compound  space group  system  theory  result
VTaCN  R3m  -  PBE  near-Fermi-level density of states (DOS, window half-width ≈ 0.2 eV) 0.416 states/eV per atom; average electron speed at the Fermi level 4.755 10⁵ m/s
InGaAs2  Cm  -  PET-MAD-S 1.6 (machine-learned potential)  mean atomic volume 25.5 Å^3/atom
Ni$_{2}$CoRuSi$_{8}$  Cmmm  -  PBE  longest Si bond length in the first coordination shell 2.922 Å
In3AlO6  R3  -2.4% uniaxial strain along [0001]  PBE  strain energy per atom 4.174 meV atom⁻¹; σ$_{uniaxial}$ (tensile > 0) -4.475 GPa
TaNbMo2As4  Pm  -1.2% biaxial strain in the (001) plane  PBEsol  near-Fermi-level density of states (DOS, window half-width ≈ 0.2 eV) 0.572 states/eV per atom
AlIn$_{4}$As$_{5}$  R3m  -  PET-OMAD-S+D3(BJ) (machine-learned potential)  C44 23.27 GPa; ν (Hill average) 0.312; theoretical Vickers hardness (H$_{v}$, empirical model) 4.001 GPa; speed of sound (longitudinal, polycrystalline) 4.225 km s⁻¹; v$_{t}$ (polycrystal) 2.208 km s⁻¹; Debye temperature from elastic wave velocities 247.3 K
ordered AlIn0.5Ga0.5O3  P-6m2  at 6 GPa  mBJ  directional harmonic mean hole mass ⟨1/m$_{h}$*⟩⁻¹ 1.874 mₑ
Mg$_{2}$GeSiN$_{4}$  P2$_{1}$  -  PBEsol  directional harmonic mean hole mass ⟨1/m$_{h}$*⟩⁻¹ 1.587 mₑ